Simulation summary

PBEsol ΔSCF on r2SCAN+rVV10 geometries gives an O atom (bonded to C, and to Ga of the surface) of intact adsorbed acetic acid on amorphous InGaZnO4 with 6.9 OH groups/nm² (coverage 0.86 per nm²) (remark: not checked against measurements; one small patch, and a learned potential made the glass; the surface is metastable, as it has a lower form) an O 1s XPS chemical shift referenced to the O atom bonded to C in the free AcOH molecule of -1.13 eV.